First-principles data

Within DD-PBE0 on r2SCAN geometries, an extra Ni atom in amorphous Ga2O3 (Fermi level at mid-gap) (remark: not checked against measurements; a learned potential made the glass) is found to have a most stable charge state of 2 e.

polar orthorhombic (Pca21) ZrO2 with Zn on 3.12% of the cation sites and compensating vacancies on 1.56% of the O sites ((111) film at 0% biaxial strain, one quasi-random Zr31ZnO63 cell, uniform polarization reversal through the tetragonal structure) was studied in r2SCAN+rVV10 (remark: this method missed its lab check; real films switch at far lower fields), where its intrinsic coercive field from the path's steepest slope (forward) equals 8.5 MV/cm and its intrinsic coercive field from the path's steepest slope (backward) equals 6.8 MV/cm.

An In atom (bonded to 5 O; 2.67 Å from the defect) at interstitial H (charge +1; as a hydroxyl; nearest metals Zn at 2.3 Å, Zn at 2.6 Å, In at 2.7 Å, Ga at 2.7 Å and Zn at 2.7 Å) in amorphous InGaZnO$_4$ cooled from the melt at 270 K/ps was studied in HSE06 on r2SCAN geometries (remark: such values missed their lab check, which had only other elements; a learned potential made the glass), where its quadrupole coupling C_Q of ¹¹⁵In equals 365 MHz.

the surface step Rh(CH$_2$CHCH$_2$)(CO)$_2$* → Rh(CH$_2$CCH$_2$)(CO)$_2$* + H* on the Si-terminated (011) facet of MnP-structured RhSi (axis convention b < a < c) at 12.6 Si/nm² precoverage (1.58 nm² cell) was studied in optB88-vdW//rev-vdW-DF2 (remark: the same calculation in rev-vdW-DF2 missed its lab check on clean surfaces' barriers; an adsorbed state may be short-lived; the barrier may be too high, as the path starts above the reactants' lowest state; the search may have missed a lower arrangement of the layer), where its activation barrier from the adsorbed reactant equals 1.97 eV.

Within r²SCAN, an O atom (bonded to 3 In; 1.72 Å from the defect) at interstitial H (charge +1; as a hydroxyl; nearest metals In at 2.3 Å, In at 2.6 Å, In at 2.7 Å, In at 2.9 Å and In at 3.3 Å) in a-In–Ga–Zn–O with cation ratio In:Ga:Zn = 3:1:1 (remark: such values missed their lab check; a learned potential made the glass; includes a lasting rearrangement of the glass) is found to have a quadrupole coupling C_Q of ¹⁷O of 4.07 MHz and a field-gradient asymmetry η of 0.63.

the reaction Ni(iPr-amd)2* → Ni(iPr-amd)* + iPr-amd* on Al/Ni-terminated NiAl(110) precovered with 12.2 Al per nm² (1.64 nm² cell, iPr-amd: N,N'-diisopropylacetamidinate) was studied in harmonic transition-state theory on rev-vdW-DF2 (remark: this method missed its lab check on clean surfaces' barriers; the saddle has no imaginary mode on a rigid slab; the surface itself rearranges; may be too fast, as any rise to the separated fragments isn't counted), where its log10 of the reaction probability per collision from the gas (300 °C) equals 0.0.

Janus monolayer SnSiTe$_2$ of SnS type with Si–Te in the top sublayer and Sn–Te in the bottom sublayer (relaxed from a polar start) was studied in r²SCAN (remark: not checked against measurements; the polarization's branch is taken from another method; another form is lower than the polar one), where its in-plane 2D polarization equals 430 pC/m and its effective charge of a metal atom over its polar displacement equals 5.4 e.

AlH(acac) adsorbed on Al/Cu-terminated θ-CuAl2(101) (acac: acetylacetonate) was studied in r2SCAN+rVV10//rev-vdW-DF2 (remark: the same calculation in rev-vdW-DF2 missed its lab check), where its formation energy (against Al(s), CH4(g), H2O(g) and H2(g)) equals 3.11 eV.

Ca-Zr co-doped wurtzite GaN with 16.7% Ca and 16.7% Zr on the cation sites ((0001) film at 0% biaxial strain, one quasi-random Ga32Ca8Zr8N48 cell, lowest unconstrained path found for polarization reversal in 48 formula units) was studied in PBEsol (remark: not checked against measurements), where its switching barrier equals 63.0 meV per formula unit.

The band of the symmetric N-H stretch of weakly hydrogen-bonded NH2 bonded to Si (one mode per cell) at the reacting site after the step N-H* + Si(nPr)(OMe)3 → N-Si(nPr)(OMe)2* + MeOH on β-Si3N4(0001) with 6.0 NH2 and 6.0 NH per nm² (1.5 nm² cell) was studied in r2SCAN+rVV10 (remark: the product may have lower forms), where its mean length of the stretching bonds equals 1.013 Å, its Cartesian force constant between the bond's two atoms (along the bond) equals 41.4 eV/Å² and its hydrogen-bond length from H to N or O equals 2.50 Å.

Within ωB97X-D3(BJ), ZrCl$_4$ + SiH$_2$Cl$_2$ → Zr(SiHCl$_2$)Cl$_3$ + HCl (silylation, gas phase) (remark: an atom bridges the metal and another atom in the product) is found to have a Zr-Si distance (new bond in the first product) of 2.64 Å, a Zr-Si Mayer bond order (new bond in the first product) of 0.79 and a Hirshfeld charge on the Zr in the first product of 0.49 e.

An ordered monolayer of the alkyne C12H5F17 (R-C≡CH → RCC* + ½ H2, R = 1H,1H,2H,2H-perfluorodecyl) on bare Ru(0001) surface was studied in rev-vdW-DF2 (remark: not checked against measurements; a small difference, which magnifies errors), where its reaction energy per added molecule (on going from 2.27 to 2.65 per nm², negative if favourable) equals -3.9 eV and its reaction energy per added molecule (on going from 2.65 to 3.17 per nm², negative if favourable) equals -3.1 eV.